DFT results

Task: estimate the RPBE//r²SCAN+rVV10 result for the reaction Sc* + 3 F* + 3 HNMe2(g) → Sc vacancy + Sc(NMe2)3(g) + 3 HF(g) at a top Sc atom (originally bonded to 6 F) on ScF₃(100) surface at a six-coordinate site (1.62 nm² cell) (remark: r2SCAN+rVV10 missed its lab check on which materials etch; includes a rearrangement of the surface; the vacancy's form may be peculiar to r2SCAN+rVV10).
Answer: overall reaction energy per atom removed 8.47 eV

Q: What does HSE06-D3(BJ)//r²SCAN+rVV10 give for the etch reaction YF3(s) + 3 HCOOH(g) → Y(HCOO)3(g) + 3 HF(g) of crystalline YF₃ (Pnma) (remark: only r2SCAN+rVV10 has a lab check's verdict)?
A: The overall reaction energy per atom removed is 3.87 eV.

Task: estimate the ωB97M-V//r²SCAN+rVV10 result for the reaction Cd* + 2 F* + pyridine(g) → Cd vacancy + CdF2(py)(g) (py = pyridine) at a top Cd atom (originally bonded to 7 F) on CdF₂ surface with (111) orientation (1.50 nm² cell) (remark: not checked against measurements).
Answer: overall reaction energy per atom removed 3.74 eV

Q: What does ωB97M-V//r²SCAN+rVV10 give for the reaction Zr* + 4 F* + pyridine(g) → Zr vacancy + ZrF4(py)(g) (py = pyridine) at a top Zr atom (originally bonded to 6 F; already out on the surface, 6.4 Å from its lattice site) on fluorinated monoclinic ZrO2(-111), with 18.0 F per nm² (in a rebuilt form of the surface, 1.33 nm² cell) (remark: not checked against measurements; the surface has many rebuilt forms, and lower ones may exist; the surface is metastable, as it has a lower form)?
A: The overall reaction energy per atom removed is 1.41 eV.

Task: estimate the r²SCAN+rVV10 result for the etch reaction 1/2 Y2O3(s) + 3 CH3OH(g) → Y(OCH3)3(g) + 1.5 H2O(g) of crystalline Y₂O₃ (Ia-3).
Answer: overall reaction energy per atom removed 2.91 eV

Q: What does HSE06-D3(BJ)//r²SCAN+rVV10 give for the reaction Al* + 3 F* + 3 Hacac(g) → Al vacancy + Al(acac)3(g) + 3 HF(g) at a top Al atom (originally bonded to 6 F) on α-AlF3(01-12) at its sixfold site (1.92 nm² cell) (remark: r2SCAN+rVV10 missed its lab check on which materials etch)?
A: The overall reaction energy per atom removed is 4.13 eV.

Task: estimate the HSE06-D3(BJ)//r²SCAN+rVV10 result for the reaction Hf* + 4 F* + 2 CH3OH(g) → Hf vacancy + HfF2(OCH3)2(g) + 2 HF(g) at a top Hf atom (originally bonded to 6 F) on HfF4(-111) (1.78 nm² cell) (remark: r2SCAN+rVV10 missed its lab check on which materials etch).
Answer: overall reaction energy per atom removed 3.51 eV

Task: estimate the rev-vdW-DF2//r²SCAN+rVV10 result for the reaction Pd* + 2 Cl* + 2 CF3COOH(g) → Pd vacancy + Pd(CF3COO)2(g) + 2 HCl(g) at a top Pd atom (originally bonded to 4 Cl) on α-PdCl₂, (110) surface (1.55 nm² cell) (remark: r2SCAN+rVV10 missed its lab check on which materials etch).
Answer: overall reaction energy per atom removed 4.29 eV

Task: estimate the RPBE//r²SCAN+rVV10 result for the etch reaction MnCl2(s) + 2 CH3CN(g) → MnCl2(CH3CN)2(g) of crystalline MnCl₂ (R-3m) (remark: only r2SCAN+rVV10 has a lab check's verdict).
Answer: overall reaction energy per atom removed -0.16 eV

Task: estimate the HSE06-D3(BJ)//r²SCAN+rVV10 result for the reaction Al* + 3 iPrOH(g) → Al vacancy holding 3 H + Al(OiPr)3(g) at a top Al atom (originally bonded to 3 O) on α-Al₂O₃ (0001), clean surface (1.37 nm² cell) (remark: r2SCAN+rVV10 missed its lab check on which materials etch).
Answer: overall reaction energy per atom removed -0.26 eV

Task: estimate the RPBE//r²SCAN+rVV10 result for the etch reaction CuO(s) + 2 HCl(g) + 2 NH3(g) → CuCl2(NH3)2(g) + H2O(g) of bulk CuO (P21/c) (remark: only r2SCAN+rVV10 has a lab check's verdict; r2SCAN+rVV10 distorts this crystal's cell).
Answer: overall reaction energy per atom removed -1.98 eV

Task: estimate the HSE06-D3(BJ)//r²SCAN+rVV10 result for the etch reaction BaF2(s) + H(Me2amd)(g) → BaF(Me2amd)(g) + HF(g) (Me2amd = N,N'-dimethylacetamidinate) of crystalline BaF₂ (Fm-3m) (remark: only r2SCAN+rVV10 has a lab check's verdict).
Answer: overall reaction energy per atom removed 4.60 eV

Q: What does r²SCAN+rVV10 give for the etch reaction CrF3(s) + HCl(g) → CrF2Cl(g) + HF(g) of crystalline CrF₃ (R-3c)?
A: The overall reaction energy per atom removed is 3.60 eV.

Task: estimate the RPBE//r²SCAN+rVV10 result for the reaction Ga* + 3 F* + HBr(g) → Ga vacancy + GaF2Br(g) + HF(g) at a top Ga atom (originally bonded to 6 F) on GaF3(01-12) at its sixfold site (2.01 nm² cell) (remark: r2SCAN+rVV10 missed its lab check on which materials etch).
Answer: overall reaction energy per atom removed 1.51 eV

Q: What does r²SCAN+rVV10 give for the etch reaction SnF4(s) + 2 N2H4(g) → SnF4(N2H4)2(g) of crystalline SnF₄ (I4/mmm)?
A: The overall reaction energy per atom removed is -0.73 eV.

Q: What does ωB97M-V//r²SCAN+rVV10 give for the etch reaction 1/2 La2O3(s) + 3 Htfac(g) → La(tfac)3(g) + 1.5 H2O(g) (tfac = trifluoroacetylacetonate) of crystalline La₂O₃ (P-3m1) (remark: only r2SCAN+rVV10 has a lab check's verdict)?
A: The overall reaction energy per atom removed is -0.70 eV.

Q: What does r²SCAN+rVV10 give for the reaction Cu* + 2 Cl* + 2 CH3COOH(g) → Cu vacancy + Cu(CH3COO)2(g) + 2 HCl(g) at a top Cu atom (originally bonded to 4 Cl) on CuCl₂ surface with (001) orientation (1.67 nm² cell) (remark: this method missed its lab check on which materials etch; a lower magnetic state may exist)?
A: The overall reaction energy per atom removed is 3.59 eV.

Q: What does RPBE//r²SCAN+rVV10 give for the reaction In* + 3 F* + 3 Hdmae(g) → In vacancy + In(dmae)3(g) + 3 HF(g) (dmae = 2-dimethylaminoethoxide) at a top In atom (originally bonded to 6 F) on InF₃ surface with (011̄2) orientation (1.17 nm² cell) (remark: r2SCAN+rVV10 missed its lab check on which materials etch)?
A: The overall reaction energy per atom removed is 3.94 eV.

Task: estimate the RPBE//r²SCAN+rVV10 result for the etch reaction 1/2 Cu2O(s) + HCl(g) + PMe3(g) → CuCl(PMe3)(g) + 0.5 H2O(g) of bulk Cu2O (Pn-3m) (remark: only r2SCAN+rVV10 has a lab check's verdict).
Answer: overall reaction energy per atom removed -1.23 eV

Q: What does HSE06-D3(BJ)//r²SCAN+rVV10 give for the etch reaction NiO(s) + 2 HCl(g) + 2 CO(g) → NiCl2(CO)2(g) + H2O(g) of crystalline NiO (Fm-3m) (remark: only r2SCAN+rVV10 has a lab check's verdict)?
A: The overall reaction energy per atom removed is -0.51 eV.

Q: What does r²SCAN+rVV10 give for the reaction Hf* + 4 F* + HNMe2(g) → HfF3(NMe2)(g) + HF(g) at the added Hf atom (originally bonded to 6 F) on HfF4(100) with one added HfF4 unit (1.52 nm² cell) (remark: this method missed its lab check on which materials etch)?
A: The overall reaction energy per atom removed is 3.22 eV.

Task: estimate the HSE06-D3(BJ)//r²SCAN+rVV10 result for the reaction Cu* + Cl* + THF(g) → Cu vacancy + CuCl(THF)(g) at a top Cu atom (originally bonded to 3 Cl) on CuCl(110) (1.60 nm² cell) (remark: not checked against measurements; the whole slab distorted, so it may not be the real surface).
Answer: overall reaction energy per atom removed 1.54 eV

Task: estimate the RPBE//r²SCAN+rVV10 result for the reaction Zr* + 4 F* + 4 Si(CH3)3(OCH3)(g) → Zr vacancy + Zr(OCH3)4(g) + 4 SiF(CH3)3(g) at a top Zr atom (originally bonded to 6 F) on amorphous ZrF₄ (a-ZrF₄) (1.39 nm² cell) (remark: r2SCAN+rVV10 missed its lab check on which materials etch; one site of one small amorphous model).
Answer: overall reaction energy per atom removed 1.00 eV

Task: estimate the HSE06-D3(BJ)//r²SCAN+rVV10 result for the reaction Sn* + 4 F* + 4 H2(g) → Sn vacancy + SnH4(g) + 4 HF(g) at a top Sn atom (originally bonded to 5 O and 1 F) on fluorinated rutile SnO₂(110) surface with F coverage of 9.3 nm⁻² (1.29 nm² cell) (remark: r2SCAN+rVV10 missed its lab check on which materials etch; sensitive to the slab's thickness; the last uptake includes an O atom's return to its site).
Answer: overall reaction energy per atom removed 6.54 eV

Q: What does RPBE//r²SCAN+rVV10 give for the reaction Ca* + 2 F* + 2 HBr(g) → Ca vacancy + CaBr2(g) + 2 HF(g) at a top Ca atom (originally bonded to 7 F) on CaF₂ surface with (111) orientation (1.52 nm² cell) (remark: r2SCAN+rVV10 missed its lab check on which materials etch)?
A: The overall reaction energy per atom removed is 4.23 eV.

Task: estimate the rev-vdW-DF2//r²SCAN+rVV10 result for the reaction Ni* + 2 F* + 2 NH3(g) → Ni vacancy + NiF2(NH3)2(g) at a top Ni atom (originally bonded to 5 F) on NiF₂ surface with (110) orientation (1.20 nm² cell) (remark: not checked against measurements; a structure isn't fully relaxed; another spin state is close in energy; its electronic state is in doubt).
Answer: overall reaction energy per atom removed 1.50 eV

Q: What does rev-vdW-DF2//r²SCAN+rVV10 give for the reaction Fe* + 2 Cl* + HI(g) → Fe vacancy + FeClI(g) + HCl(g) at a top Fe atom (originally bonded to 5 Cl) on FeCl₂ surface with (101̄4) orientation (1.50 nm² cell) (remark: r2SCAN+rVV10 missed its lab check on which materials etch; includes a rearrangement of the surface; its electronic state is in doubt; the vacancy's form may be peculiar to r2SCAN+rVV10)?
A: The overall reaction energy per atom removed is 1.42 eV.

Task: estimate the HSE06-D3(BJ)//r²SCAN+rVV10 result for the reaction Hf* + 4 F* + pyridine(g) → Hf vacancy + HfF4(py)(g) (py = pyridine) at a top Hf atom (originally bonded to 6 F) on amorphous HfOF₂ (a-HfOF₂) (1.39 nm² cell) (remark: not checked against measurements; one site of one small amorphous model).
Answer: overall reaction energy per atom removed 1.42 eV

Task: estimate the r²SCAN+rVV10 result for the reaction Si* + 4 Hhfac(g) → Si vacancy holding 4 H + Si(hfac)4(g) at a top Si atom (originally bonded to 4 O) on a-SiO₂ with 1.4 free OH/nm² (1.45 nm² cell) (remark: this method missed its lab check on which materials etch; a state may be metastable; another Si also takes a fifth neighbour, which the equation doesn't show; one patch of a glass that a learned potential made; the site is in a strained three-membered ring; the surface is metastable, as it has a lower form).
Answer: overall reaction energy per atom removed -1.66 eV

Q: What does r²SCAN+rVV10 give for the etch reaction CoO(s) + 2 HCl(g) + NH3(g) → CoCl2(NH3)(g) + H2O(g) of crystalline CoO (Fm-3m)?
A: The overall reaction energy per atom removed is -0.48 eV.

Q: What does RPBE//r²SCAN+rVV10 give for the reaction Zn* + 2 F* + DME(g) → Zn vacancy + ZnF2(DME)(g) (DME = 1,2-dimethoxyethane) at a top Zn atom (originally bonded to 5 F) on ZnF2(110) (1.65 nm² cell) (remark: not checked against measurements)?
A: The overall reaction energy per atom removed is 1.36 eV.